[rev-vdW-DF2] cyclo[C(CHC)CHCHCHCH] adsorbed on Ru(0001) precovered with 3.9 O per nm², cell cross-section 1.02 nm^2 (remark: the layer rearranges into a higher form than its reference, and a lower one may exist): shortest bond from adsorbate C to surface Ru = 2.00 Å, longest C-C bond length within the adsorbate = 1.48 Å